First-principles data

1. ordered SnS0.25Se0.75 in Pm, no. 6, +1% uniaxial strain along [001]: DFT-PBE (remark: doubtful) orientationally averaged effective hole mass (harmonic average) 0.371 mₑ
2. SnGe2SiO8 in Immm, no. 71, +3% uniaxial strain along [001]: PBE+D3 orientationally averaged effective hole mass (harmonic average) 1.441 mₑ
3. Na2ZnSiO4 in Pc, no. 7, +2.4% biaxial strain in the (001) plane: DFT-r2SCAN (remark: doubtful) orientationally averaged effective hole mass (harmonic average) 4.516 mₑ
4. MgAl2S2Se2 in C2, no. 5: DFT-PBEsol orientationally averaged effective hole mass (harmonic average) 1.157 mₑ
5. ZrSi5C6 in P3m1: DFT-PBEsol (remark: doubtful) orientationally averaged effective hole mass (harmonic average) 0.573 mₑ
6. InGa2Al2N5 in Cm, no. 8, +2.4% uniaxial strain along [001]: DFT-PBEsol (remark: doubtful) orientationally averaged effective hole mass (harmonic average) 0.916 mₑ
7. YScGa2N4 in R-3m, no. 166: DFT-PBEsol orientationally averaged effective hole mass (harmonic average) 0.473 mₑ
8. MgAg2SiS4 in Aem2, no. 39: DFT-PBEsol (remark: doubtful) orientationally averaged effective hole mass (harmonic average) 0.734 mₑ
9. ordered InTe0.5Se0.5 in R3m, no. 160, at 4 GPa: PBE+D3(BJ) (remark: doubtful: the gap is so narrow that the bands may be inverted) orientationally averaged effective hole mass (harmonic average) 0.246 mₑ
10. Sn2HfTiO6 in Amm2, no. 38: LAK orientationally averaged effective hole mass (harmonic average) 0.554 mₑ
11. K4PtPdF12 in R-3m, no. 166: DFT-PBE (remark: doubtful) orientationally averaged effective hole mass (harmonic average) 9.335 mₑ
12. MgZn2O3 in Cc, no. 9: DFT-PBEsol orientationally averaged effective hole mass (harmonic average) 0.726 mₑ
13. K2TaNbO6 in Pm, no. 6, -4.5% biaxial strain in the (001) plane: DFT-PBEsol orientationally averaged effective hole mass (harmonic average) 1.583 mₑ, E(ε) − E(0) 54.51 meV per atom, avg. in-plane stress (+ = tension) -8.713 GPa
14. Ga7PAs6 in R3m, no. 160, -1.2% biaxial strain in the (0001) plane: DFT-PBE orientationally averaged effective hole mass (harmonic average) 0.071 mₑ, E(ε) − E(0) 3.478 meV per atom, avg. in-plane stress (+ = tension) -1.880 GPa
15. PbCdSe2 in Pmn21, no. 31: DFT-PBEsol orientationally averaged effective hole mass (harmonic average) 0.495 mₑ
16. MnBiS2Cl in C2/m, no. 12, +1% biaxial strain in the (001) plane: BLYP+U orientationally averaged effective hole mass (harmonic average) 0.714 mₑ, largest on-site spin moment 4.596 Bohr magnetons
17. Hf2ZrTiO8 in P-42m, no. 111, -1.2% biaxial strain in the (001) plane: DFT-r2SCAN (remark: doubtful) orientationally averaged effective hole mass (harmonic average) 2.592 mₑ, E(ε) − E(0) 4.857 meV per atom
18. LaGe2SbTe5 in P3m1, no. 156: DFT-PBEsol orientationally averaged effective hole mass (harmonic average) 0.235 mₑ
19. YAlTaNbO8 in P2, no. 3: DFT-PBEsol orientationally averaged effective hole mass (harmonic average) 2.132 mₑ
20. ordered In0.5Ga0.5S in P63mc, no. 186: PBE+D3(BJ) orientationally averaged effective hole mass (harmonic average) 0.317 mₑ
21. AlBiFe2O6 in R3, no. 146, +3% uniaxial strain along [0001]: DFT-PBEsol orientationally averaged effective hole mass (harmonic average) 1.751 mₑ, largest on-site spin moment 3.653 Bohr magnetons, E(ε) − E(0) 4.184 meV per atom, longitudinal stress in uniaxial tension (+) or compression (−) 4.282 GPa
22. HfGeO4 in P-421m: DFT-PBE orientationally averaged effective hole mass (harmonic average) 1.886 mₑ
23. Li2TaNbO6 in Pmm2: DFT (LDA) orientationally averaged effective hole mass (harmonic average) 1.614 mₑ
24. Pb2SnTiO6 in Pmm2, +2.25% shear strain between [100] and [001]: DFT-PBEsol (remark: doubtful) orientationally averaged effective hole mass (harmonic average) 0.579 mₑ